Calculated properties

According to LAK on r²SCAN geometries, a Ga atom (bonded to 5 O; 3.51 Å from the defect) at an O vacancy with one H 4.1 Å away (charge +1; as H on metal; the missing O was bonded to 3 Ga; the metals nearest to the vacant site are Ga at 2.2 Å, Ga at 2.6 Å, Ga at 2.9 Å, Ga at 3.1 Å and Ga at 3.1 Å) in amorphous In-Ga oxide (In:Ga = 1:5) (remark: such values missed their lab check; a learned potential made the glass) has a NQCC C_Q for Ga-71 of -14.4 MHz.
At the HSE06 on r²SCAN geometries level, a Ga atom (with a share of the trapped electrons; neighbours O at 1.81, 1.96 and 1.99 Å; nearest metal Ga at 2.59 Å; 1.46 Å from the defect) at an O vacancy with one H 2.8 Å away (charge -1; as H on metal; the missing O was bonded to 2 Ga and 1 Zn; the metals nearest to the vacant site are Ga at 1.5 Å, Ga at 1.5 Å, Zn at 2.6 Å, Ga at 3.5 Å and Zn at 3.5 Å) in amorphous gallium zinc oxide with an atomic Ga:Zn ratio of 2:1 (remark: such values missed their lab check; a learned potential made the glass; metals trap two of the electrons) shows a NQCC C_Q for Ga-71 of -32.3 MHz and a quadrupolar asymmetry of 0.34.
According to r²SCAN, a Ga atom (bonded to 4 O; 3.93 Å from the defect) at interstitial H (charge -1; as a hydroxyl; nearest metals Ga at 2.4 Å, Ga at 2.6 Å, In at 2.6 Å, Ga at 2.7 Å and In at 3.0 Å) in amorphous indium gallium oxide with an atomic In:Ga ratio of 1:2 (remark: such values missed their lab check; a learned potential made the glass; metals trap two of the electrons, and in HSE06 such forms are almost never as stable as charge +1) has a NQCC C_Q for Ga-71 of 18.9 MHz and a quadrupolar asymmetry of 0.22.
According to HSE06 on r²SCAN geometries, a Ga atom (bonded to 4 O at 1.80 to 1.88 Å) (the lower in coupling of 2 such) in amorphous gallium zinc oxide with an atomic Ga:Zn ratio of 5:1 (quenched structure 7, no defects) (remark: such values missed their lab check; a learned potential made the glass) has a NQCC C_Q for Ga-71 of -17.3 MHz.
According to LAK on r²SCAN geometries, a Ga atom (bonded to 4 O; to 5 O without the defect; 2.74 Å from the defect) at interstitial H (charge -1; as H on metal; nearest metals Ga at 1.5 Å, Ga at 2.2 Å, Ga at 2.7 Å, Ga at 2.8 Å and Ga at 2.9 Å) in amorphous form of Ga<sub>2</sub>O<sub>3</sub> (remark: such values missed their lab check; a learned potential made the glass; usually not the lowest form at this charge) has a NQCC C_Q for Ga-71 of -18.6 MHz.
At the LAK on r²SCAN geometries level, a Ga atom (bonded to 4 O; 3.27 Å from the defect) at an O vacancy holding one H (charge -1; as H on metal; the missing O was bonded to 4 In; nearest metals In at 2.0 Å, In at 2.2 Å, In at 2.4 Å, In at 2.6 Å and Ga at 3.4 Å) in amorphous In-Ga oxide (In:Ga = 2:1) (remark: such values missed their lab check; a learned potential made the glass; it may ionize in a larger cell; metals trap two of the electrons, and in HSE06 such forms are almost never as stable as charge +1; includes a lasting rearrangement of the glass) shows a NQCC C_Q for Ga-71 of 22.3 MHz.
At the HSE06 on r²SCAN geometries level, a Ga atom (bonded to 4 O at 1.81 to 1.89 Å) in amorphous In-Ga-Zn oxide (In:Ga:Zn = 2:3:1) (defect-free, quenched sample 5) (remark: such values missed their lab check; a learned potential made the glass; the sign means little, as η is near 1) shows a NQCC C_Q for Ga-71 of 22.0 MHz.
According to r²SCAN, a Ga atom (bonded to 5 O; to 6 O without the defect; 2.41 Å from the defect) at an O vacancy holding one H (charge -1; as H on metal; the missing O was bonded to 3 Ga; nearest metals Ga at 1.5 Å, Ga at 2.1 Å, Ga at 2.4 Å, Ga at 3.7 Å and Ga at 3.8 Å) in amorphous In-Ga-Zn oxide (In:Ga:Zn = 1:4:1) (remark: such values missed their lab check; a learned potential made the glass; metals trap two of the electrons, and in HSE06 such forms are almost never as stable as charge +1) has a NQCC C_Q for Ga-71 of 17.7 MHz and a quadrupolar asymmetry of 0.82.